| Crystal | Space group | Case | Functional | Remark | Result |
|---|---|---|---|---|---|
| MgPd$_{3}$ intermetallic | #194 | - | DFT (LDA) | - | density of states within about 0.2 eV of the Fermi level 1.076 states/eV per atom |
| TaNb$_{5}$C$_{3}$Te$_{6}$ | #8 | - | rev-vdW-DF2 | - | density of states within about 0.4 eV of the Fermi level 0.350 states/eV per atom |
| LaIBr | P21/m | - | TM | doubtful: it includes the strain energy of another functional's geometry | energy of formation -1.81 eV per atom |
| ordered In$_{0.8}$Ga$_{0.2}$N | #87 | uniaxially strained by +1.6% along [100] | DFT-PBEsol | - | volume 12.1 Å³ per atom |
| LaPdAl intermetallic | #12 | - | DFT-r2SCAN | - | density of states within about 0.2 eV of the Fermi level 0.478 states/eV per atom; shear modulus (Hill average) 31.62 GPa; Young's modulus (Hill average) 82.49 GPa; Poisson's ratio (Hill average) 0.305; longitudinal speed of sound in a polycrystal 4.167 km/s; transverse speed of sound in a polycrystal 2.208 km/s |
| MoPd$_{3}$Te$_{2}$Se$_{6}$ | #1 | - | DFT-PBEsol | - | volume 20.8 Å³ per atom |
| Cs$_{2}$Ag$_{3}$I$_{2}$Br$_{3}$ | #12 | - | SevenNet-0 (machine-learned potential) | without LO-TO splitting | top optical phonon 129 cm⁻¹ |
| MgNi$_{2}$ intermetallic | #227 | - | LDA+SOC | - | density of states within about 0.2 eV of the Fermi level 0.945 states/eV per atom |
| Si$_{2}$S$_{3}$ | #148 | with the lattice vectors of Ge$_{2}$S$_{3}$ | r²SCAN+rVV10 | - | theoretical band gap 0.49 eV |
| Sr$_{2}$Sc$_{2}$O$_{5}$ (strontium scandium oxide) | #123 | uniaxially strained by -2% along [100] | vdW-DF2 | doubtful | hole mass (harmonic mean over directions) 1.255 m_e |
| CaIn$_{2}$Te$_{4}$ (calcium indium telluride) | #97 | - | DFT (LDA) | doubtful: it includes the strain energy of another functional's geometry | energy of formation -0.60 eV per atom |
| Y$_{2}$ZrN$_{3}$ (yttrium zirconium nitride) | #164 | - | DFT-HSE06 | doubtful: it includes the strain energy of another functional's geometry | energy of formation -1.91 eV per atom |
| Mo$_{4}$Rh$_{8}$Co$_{3}$Ru intermetallic | #8 | - | DFT-PBEsol | - | density of states within about 0.4 eV of the Fermi level 0.796 states/eV per atom; spin polarisation near the Fermi level 0.75 %; largest spin moment on one atom 0.702 μB |
| thortveitite-type In$_{2}$Ge$_{2}$O$_{7}$ | - | [001]–[010] shear strain: +3% | DFT-r2SCAN | - | mean electron mass 0.26 electron masses |
| NbW$_{2}$Pt$_{2}$Al$_{4}$ intermetallic | #21 | - | DFT-HSE06 | without LO-TO splitting | top optical phonon 385 cm⁻¹ |
| AgLi$_{2}$LaBi$_{2}$ intermetallic | #164 | with the lattice vectors of NaLi$_{2}$LaBi$_{2}$ | M08-HX | - | theoretical band gap 2.71 eV |